bilayer of GaSe-type Ga2SSe (S-Ga-Ga-Se from the bottom) on SnS2 in AbC AbbA stacking, stacking notation starts at the bottom, capitals mark anions, common in-plane lattice imposed on the layers / HSE06 on r2SCAN+rVV10 geometries (remark: not checked against measurements) / computed bandgap energy 1.64 eV
polar orthorhombic (Pca21) Hf0.25Zr0.75O2 with La on 6.25% of the cation sites and compensating vacancies on 1.56% of the O sites, stress-free, one quasi-random Zr23Hf7La2O63 cell / HSE06 (remark: not checked against measurements) / computed bandgap energy (counting any defect levels) 5.05 eV
wurtzite GaN with Mg on 8.33% of the cation sites and Sn on 8.33% of the cation sites, stress-free, one quasi-random Ga40Mg4Sn4N48 cell / HSE06 on r2SCAN+rVV10 geometries (remark: this method missed its lab check) / computed bandgap energy (counting any defect levels) 2.52 eV
Ta/N co-substituted polar orthorhombic ZrO2, Ta at 6.25% of the cation sublattice and N at 3.12% of the anion sublattice, cell relaxed to zero stress, single Zr30Ta2O62N2 SQS, all units switched together via the tetragonal structure / HSE06 on r2SCAN+rVV10 geometries / computed bandgap energy (at the transition state) 5.03 eV
Ga-doped monoclinic Hf0.25Zr0.75O2 (P21/c) with Ga on 12.5% of cation sites and charge-compensating vacancies on 3.12% of O sites, fully relaxed, single Zr21Hf7Ga4O62 SQS / HSE06 (remark: not checked against measurements) / computed bandgap energy (counting any defect levels) 5.39 eV
Y/Cl co-substituted polar orthorhombic ZrO2, Y at 3.12% of the cation sublattice and Cl at 1.56% of the anion sublattice, σ = 0, Zr31YO63Cl SQS (one configuration), homogeneous P reversal through Pbcm, O anions traversing the metal planes / HSE06 on r2SCAN+rVV10 geometries / computed bandgap energy (at the transition state) 5.36 eV
Sr-substituted polar orthorhombic Hf0.5Zr0.5O2 with Sr on 3.12% of cation sites and 1.56% of the O sites vacant to compensate it, (111) film under +1% biaxial strain, one quasirandom Zr16Hf15SrO63 supercell, lowest of the unconstrained polarization-reversal paths found, 32 f.u. reversed / HSE06 on r2SCAN+rVV10 geometries / computed bandgap energy (at the transition state) 5.58 eV
tetragonal (P42/nmc) Hf0.5Zr0.5O2 with Mg on 3.12% of the cation sites, compensating vacancies on 1.56% of the O sites and uncompensated vacancies on 1.56% of the O sites, stress-free, one quasi-random Zr16Hf15MgO62 cell / r2SCAN+rVV10 (remark: not checked against measurements) / computed bandgap energy (counting any defect levels) 1.59 eV
HfO2:Ce (Pca2₁, Ce on 12.5% of cation sites), (001)-oriented film at -2% biaxial strain, single Hf28Ce4O64 special quasirandom structure / PBEsol (remark: not checked against measurements) / computed bandgap energy (counting any defect levels) 2.10 eV
rutile-phase TiO2 containing 1 Sr and 2 Ta in place of Ti atoms per 16 formula units, most stable of the configurations tested, unstressed, P1 space group / DD-PBE0 on r2SCAN+rVV10 geometries (remark: not checked against measurements; the rutile cell can't hold a distortion that may lower it) / computed bandgap energy 3.21 eV
rock salt ZnO with Se on 8.33% of the anion sites, Zn48O44Se4 supercell, zero stress / r2SCAN+rVV10 (remark: the same calculation in HSE06 missed its lab check) / computed bandgap energy (counting any defect levels) 1.20 eV
polar orthorhombic (Pca21) HfO2 with Sc on 6.25% of the cation sites and compensating vacancies on 1.56% of the O sites, (111) film at -1% biaxial strain, one quasi-random Hf30Sc2O63 cell / HSE06 on r2SCAN+rVV10 geometries (remark: not checked against measurements) / computed bandgap energy (counting any defect levels) 5.04 eV
single-layer CuInP2Se6 with the CuInP2S6 structure, -1% equibiaxial strain, geometry optimization from a polar initial guess, dipole moment upward / PBEsol with spin-orbit coupling (remark: not checked against measurements) / computed bandgap energy 0.97 eV
polar orthorhombic (Pca21) Hf0.5Zr0.5O2 with Ca on 3.12% of the cation sites and Ta on 6.25% of the cation sites, stress-free, one quasi-random Zr15Hf14Ta2CaO64 cell, uniform polarization reversal with oxygen crossing the cation planes, through Pbcm / HSE06 on r2SCAN+rVV10 geometries / computed bandgap energy (at the transition state) 5.21 eV
zincblende Al0.75Sc0.25N with 2.08% of the cations replaced by Hf and 2.08% of the anions by C, fully relaxed, single Al35Sc12HfCN47 SQS / LDA (remark: the same calculation in HSE06 missed its lab check) / computed bandgap energy (counting any defect levels) 2.22 eV
AlN (wurtzite, anion-site occupancy: C 4.17%, O 4.17%), Al48C2N44O2 supercell, zero stress / HSE06 on r2SCAN+rVV10 geometries (remark: this method missed its lab check) / computed bandgap energy (counting any defect levels) 4.78 eV
P21/c Hf0.5Zr0.5O2 co-doped with 12.5% La and 6.25% Ti on the cation sublattice, charge-compensated by vacancies on 3.12% of O sites, fully relaxed, single Hf13Zr13La4Ti2O62 SQS / HSE06 (remark: not checked against measurements) / computed bandgap energy (counting any defect levels) 4.70 eV
BaTiO3–BaZrO3 perovskite superlattice with (110) orientation, 3 and 1 cation planes in turn, stress-free, space group Pmm2 / DD-PBE0 on r2SCAN+rVV10 geometries (remark: not checked against measurements) / computed bandgap energy 3.68 eV
bilayer of PtSSe (Se-Pt-S from the bottom) on H-MoTe2 in AbA CaB stacking, stacking notation starts at the bottom, capitals mark anions, common in-plane lattice imposed on the layers / HSE06 on r2SCAN+rVV10 geometries (remark: not checked against measurements) / computed bandgap energy 1.34 eV
flat-held layered hexagonal GaN containing As substituents on 4.17% of anion sites, Ga48N46As2 supercell, zero stress / LDA (remark: the same calculation in HSE06 missed its lab check) / computed bandgap energy (counting any defect levels) 1.31 eV
Hf0.5Zr0.5O2:Sn (Pca2₁, Sn on 6.25% of cation sites), 0% biaxially strained (001) film, disorder represented by a single Hf15Zr15Sn2O64 SQS, concerted polarization flip along the tetragonal pathway / HSE06 on r2SCAN+rVV10 geometries / computed bandgap energy (at the transition state) 5.71 eV
bilayer GaSe (parallel, AbbA BccB stacking), anion sites in capitals, lowest plane first, at a biaxial strain of +4% / rev-vdW-DF2 (remark: not checked against measurements) / computed bandgap energy 0.60 eV
monolayer MgBr2 on monolayer SnSe2 in antiparallel AbC AcB stacking, stacking notation starts at the bottom, capitals mark anions, common in-plane lattice imposed on the layers / HSE06 on r2SCAN+rVV10 geometries (remark: not checked against measurements) / computed bandgap energy 1.49 eV
wurtzite AlN with Zr on 6.25% of the cation sites and compensating vacancies on 2.08% of the cation sites, (0001) film at -2% biaxial strain, one quasi-random Al44Zr3N48 cell, uniform polarization reversal through the layered hexagonal structure / HSE06 on r2SCAN+rVV10 geometries / computed bandgap energy (at the transition state) 3.61 eV